Computed values

* two WSSe layers in AbA AbA stacking, the top one Se-W-S and the bottom one S-W-Se from below, under -2% biaxial strain, stacking listed bottom to top, anions in uppercase: HSE06-D3(BJ) on r2SCAN+rVV10 geometries (remark: not checked against measurements; sensitive to the layer spacing, which this method didn't relax) energy relative to AbA BcB stacking 120.28 meV per unit cell
* Al(CH3CH(CH2)CH3)3 adsorbed on Al-terminated θ-CuAl2(001) precovered with 1.6 dmap per nm², 1.83 nm² cell, dmap: 1-dimethylamino-2-propoxide: rev-vdW-DF2 (remark: the layer rearranges into a higher form than its reference, and a lower one may exist; an adsorbed state may be short-lived; it may split as it lands) shortest bond from adsorbate Al to surface Al 2.79 Å
* one H atom on free-standing graphene with a divacancy rebuilt as three pentagons and three heptagons: r2SCAN+rVV10 (remark: r2SCAN+rVV10 missed the one such barrier measured; bonds of the sheet break open) barrier to pass through the sheet from where it lands 2.67 eV, energy relative to the free atom (at the transition state for passing through) 0.01 eV, energy relative to ½ H2 (at the transition state for passing through) 2.34 eV, energy relative to an adatom on the pristine sheet (at the transition state for passing through) 0.87 eV
* niobium nitride (NbN) in P-6m2, Bi diffusion via vacancies, replacing niobium, with a niobium-site vacancy as its partner: optB86b-vdW on r2SCAN geometries (remark: the same calculation in r2SCAN missed its lab check) activation energy of diffusion at a fixed vacancy concentration 2.50 eV
* H-covered 4H-SiC(0001) with one adatom bound to each topmost Si, etch step (*C)3Si• + Br2(g) → (*C)3SiBr + Br(g) (the dangling bond taking Br from Br2), A_cell = 0.98 nm²: r2SCAN+rVV10 (remark: not checked against measurements; on the hexagonally stacked one of this polytype's two terraces) desorption energy of the gaseous product 0.35 eV
* Pca2₁ HfO2 with Mg on 3.12% and Ta on 6.25% of the cation sites, 0 GPa, one Hf29Ta2MgO64 quasirandom supercell, spatially uniform +P to −P switching, tetragonal pathway: HSE06 on r2SCAN+rVV10 geometries (remark: not checked against measurements) switching barrier 71.0 meV per formula unit
* bare monoclinic HfO2(-111), surface O atom (bonded to 2 Hf, and to Si of the adsorbate; 0.1 Å above the adsorbate-free surface's top heavy atom; one of 2 alike) beside the adsorbed product of the step SiCl3* → SiCl2* + Cl* (earlier: Si2Cl6 dissociates at its bond to SiCl3; SiCl3 = trichlorosilyl), coverage 0.76 per nm²: r2SCAN on r2SCAN+rVV10 geometries (remark: the product may have lower forms) Bader charge of O (ground state) -1.50 e, Bader charge of O (with the core hole, counting its charge) -0.87 e, range of the initial-state O 1s shifts over the like atoms (highest less lowest) 0.06 eV
* perovskite BaTiO3:Mg,Nb (1 Mg_Ti + 2 Nb_Ti per 8 f.u.), minimum-energy arrangement among those tried, cell and ions relaxed to zero stress, Cm, pseudocubic directions a ≤ b ≤ c, single-domain state, fixed cell, 0 K: DFT (PBEsol) (remark: the same calculation in r2SCAN+rVV10 missed its lab check; the cell is polar, so this may be a frozen ferroelectric's response) mean static permittivity 71.6, static permittivity along a 110, static permittivity along b 52.4, static permittivity along c 52.4
* aqueous conversion of [Sn(NH2OH)2(H2O)2]²⁺ (distorted seesaw, singlet, ligand bound by 2 O on N, protonated at amine N ×2) to [Sn(NH2OH)2(H2O)]²⁺ (trigonal pyramidal, singlet, ligand bound by 2 O on N, protonated at amine N ×2), balanced by liquid water; ligand, in any protonation state: hydroxylamine: LC-ωPBE-D3(BJ)/SMD//B3LYP-D4 with no outer waters (remark: not checked against measurements) standard Gibbs energy change at 25 °C 0.0 kJ/mol
* BP in F-43m, in shear on (111) along [1-10], other stresses relaxed: DFT (PBEsol) true shear stress (at 1.4% shear strain) 2.06 GPa, true shear stress (at 3.5% shear strain) 5.13 GPa, true shear stress (at 7% shear strain) 10.1 GPa, true shear stress (at 10.5% shear strain) 14.7 GPa, true shear stress (at 14% shear strain) 18.3 GPa, true shear stress (at 17.5% shear strain) 21.2 GPa
* amorphous oxide of In and Ga in the atomic ratio 1:5, O atom (bonded to 3 Ga at 1.83 to 1.95 Å), defect-free quenched configuration #5: r2SCAN with semicore states (remark: such values missed their lab check; a learned potential made the glass) quadrupole coupling C_Q of ¹⁷O 4.85 MHz
* SiH3SiH2SiH2/PtSi(011) (b < a < c setting, Si-terminated) with 15.8 Si/nm² preadsorbed, slab cell with a surface area of 1.58 nm²: rev-vdW-DF2 (remark: this method missed its lab check on clean surfaces; the surface itself rearranges; the layer rearranges into a lower form than its reference; the search may have missed a lower arrangement of the layer) formation energy (against SiH4(g) and H2(g)) -1.12 eV, change in adsorption energy from the clean surface (positive if weaker) -0.07 eV
* Au on Ru's site in amorphous Ru50Zr50, mean over sites: RPBE on r2SCAN geometries (remark: the same calculation in r2SCAN missed its lab check; a learned potential made the glass; sites were chosen for an easy hop of the host's atom) activation energy of the vacancy hop relative to Ru's own (barrier difference less binding) -0.30 eV
* gaseous NiF3, name: nickel trifluoride: binary-encounter-Bethe (BEB) theory on G0W0 levels//ωB97X-D3(BJ) (remark: not checked against measurements) peak total electron-impact ionization cross section 6.73 Å², electron energy at the peak of the ionization cross section 127 eV
* hydroxylated hexagonal La2O3(0001) (10.0 OH/nm²), surface O atom (bonded to 3 La, and to Zr of the adsorbate; 0.9 Å below the adsorbate-free surface's top heavy atom) beside the adsorbed product of the step O-H* + ZrCl4 → O-ZrCl3* + HCl, adsorbed at a surface density of 0.83 × 10¹⁴ per cm²: r2SCAN on r2SCAN+rVV10 geometries (remark: one of several forms of this termination; the surface is metastable, as it has a lower form; the product may have lower forms; a little less sure, as it converged slowly) Bader charge of O (with the core hole, counting its charge) -0.81 e
* GaMe3 adsorbed on GaN(10-10), with one NH2 on each top Ga and one H on each top N, associative (non-dissociative) adsorption at 1.01 nm⁻²: rev-vdW-DF2//r2SCAN+rVV10 (remark: not checked against measurements) adsorption energy (negative if bound) -0.92 eV
* the reaction SiHCl3* → SiCl3* + H* on Si-terminated MnP-type RhSi(011) (axes b < a < c) precovered with 12.6 Si per nm², 1.58 nm² cell: RPBE//rev-vdW-DF2 (remark: the search may have missed a lower arrangement of the layer) energy of the transition state relative to the gas-phase reactant 0.75 eV
* the reaction SiClI* → SiCl* + I* on Ni/Si-terminated NiSi(010) (axes b < a < c): harmonic transition-state theory on rev-vdW-DF2 (remark: this method missed its lab check on barriers) log10 of the forward rate constant in s⁻¹ (200 °C) 10.7, log10 of the forward rate constant in s⁻¹ (300 °C) 11.1, log10 of the forward rate constant in s⁻¹ (400 °C) 11.3, log10 of the backward rate constant in s⁻¹ (300 °C, per site at unit coverages) 7.6
* surface reaction SiIN(CH3)2_ads → SiN(CH3)2_ads + I_ads on tetragonal MoSi2(110) terminated by both Mo and Si atoms: RPBE//rev-vdW-DF2 (remark: an adsorbate has partly split; the saddle has no imaginary mode on a rigid slab; the top lies below the separated reactants or products) activation barrier from the adsorbed reactant -0.22 eV
* substitutional phosphorus on an tungsten site in a-W4N, unweighted average over sites: PBEsol on r2SCAN geometries (remark: not checked against measurements; a learned potential made the glass) substitution energy (against bulk P and bulk W) -0.71 eV
* α-cristobalite SiO2(101) with 4.9 single silanols per nm², reaction O-H* + SbBr3 → O-SbBr2* + HBr (first ligand exchange), 1.63 nm² cell: rev-vdW-DF2//r2SCAN+rVV10 (remark: not checked against measurements) adsorption energy before reaction (negative if bound) -0.62 eV, reaction energy (from the separated reactants to the separated products) 0.40 eV, reaction energy (from the separated reactants to the separated products, at the best site found) 0.20 eV, reaction energy (from the separated reactants to the adsorbed products, before desorption) -0.13 eV, desorption energy of the gaseous product 0.53 eV
* α-Al2O3 in R-3c, C on Al's site next to Zn on Al's site, charge +1, C1 symmetry, local vibrational mode: the highest of 3, mainly a stretch of O-C: DFT (r2SCAN) (remark: its lab check passed, but had no case like this) isotope shift of the harmonic wavenumber (¹³C in place of ¹²C at the defect's C) -41.9 cm-1, isotope shift of the harmonic wavenumber (¹⁸O in place of ¹⁶O at an O 1.28 Å from the defect's C) -14.3 cm-1
* Si-Cl scission by HF2⁻ (aq., Si(SiH3)3-Cl cluster for post-halogen-etch Si), with 2 extra explicit water molecules and 1 M etchant, via an associative route: r2SCAN-D4/SMD//B3LYP-D4 (remark: this method missed its lab check; the change with temperature is unreliable; rough, as its top isn't a saddle) log10 of the Eyring rate per bond in s⁻¹ (80 °C, 1 mol/L of etchant) 8.5
* product complex of the gas-phase protolysis Rh(CH2CHCHCH2)Cp + CH3CH2OH → Rh(CH2CHCHCH2)(CH3CH2O) + CpH, spin singlet: ωB97X-D3(BJ) entropy at 298 K and 1 bar relative to the separated reactants -172.3 J/(mol K), total Hirshfeld charge on the first reactant's atoms 0.26 e